Cs<sub>4</sub>CdU<sub>3</sub>O<sub>12</sub> [Im-3m, no. 229]; DFT (r2SCAN); average Cs Bader charge 0.84 e; average Cd Bader charge 1.37 e; average U Bader charge 2.96 e; average O Bader charge -1.14 e
Mn<sub>2</sub>FeCuN [P4/mmm, no. 123]; DFT (r2SCAN); average Mn Bader charge 0.82 e; average Fe Bader charge 0.55 e; average Cu Bader charge -0.55 e; average N Bader charge -1.65 e
Tl<sub>3</sub>RuBr<sub>2</sub>F<sub>6</sub> [C2/m, no. 12]; DFT (r2SCAN); average Tl Bader charge 0.79 e; average Ru Bader charge 2.48 e; average Br Bader charge -0.62 e; average F Bader charge -0.60 e
V<sub>2</sub>CrSi [P4<sub>2</sub>/mmc, no. 131]; DFT (r2SCAN); average V Bader charge 0.58 e; average Cr Bader charge 0.14 e; average Si Bader charge -1.30 e
NaBi<sub>3</sub>V<sub>2</sub>O<sub>10</sub> [P1, no. 1]; DFT (r2SCAN); average Na Bader charge 0.90 e; average Bi Bader charge 2.01 e; average V Bader charge 2.24 e; average O Bader charge -1.14 e
Ca<sub>2</sub>AgF<sub>6</sub> [P-1, no. 2]; DFT (r2SCAN); average Ag Bader charge 1.28 e; average Ca Bader charge 1.70 e; average F Bader charge -0.78 e
InBi<sub>5</sub> [Cmmm, no. 65]; r²SCAN+rVV10; average In Bader charge 0.25 e; average Bi Bader charge -0.05 e
SrCa<sub>3</sub>N<sub>2</sub>I<sub>2</sub> [P3m1, no. 156]; DFT (r2SCAN); average Sr Bader charge 1.40 e; average Ca Bader charge 1.45 e; average N Bader charge -2.04 e; average I Bader charge -0.83 e
Pd<sub>3</sub>Bi<sub>4</sub> [C2/m, no. 12]; DFT (r2SCAN); average Pd Bader charge -0.43 e; average Bi Bader charge 0.33 e
WCoP<sub>8</sub> [P-31c, no. 163]; DFT (r2SCAN); average W Bader charge 1.05 e; average Co Bader charge 0.24 e; average P Bader charge -0.16 e
Sr3Cd8Ge4 [I4/mmm]; DFT (r2SCAN); average Sr Bader charge 1.41 e; average Cd Bader charge -0.09 e; average Ge Bader charge -0.88 e
Ca2Pt3Ga4Ge [P-4m2]; DFT (r2SCAN); average Ca Bader charge 1.45 e; average Pt Bader charge -1.41 e; average Ga Bader charge 0.40 e; average Ge Bader charge -0.30 e
Nb<sub>2</sub>Ru<sub>2</sub>In [Cmcm, no. 63]; DFT (r2SCAN); average Nb Bader charge 0.89 e; average Ru Bader charge -1.00 e; average In Bader charge 0.22 e
Li4Pr3Ge4 [Immm]; DFT (r2SCAN); average Li Bader charge 0.84 e; average Pr Bader charge 1.41 e; average Ge Bader charge -1.90 e
La<sub>8</sub>GaSn<sub>2</sub> [C2/m, no. 12]; DFT (r2SCAN); average La Bader charge 0.71 e; average Ga Bader charge -1.91 e; average Sn Bader charge -1.89 e
YZn<sub>2</sub>Ge [P4/mmm, no. 123]; DFT (r2SCAN); average Y Bader charge 1.53 e; average Zn Bader charge -0.26 e; average Ge Bader charge -1.00 e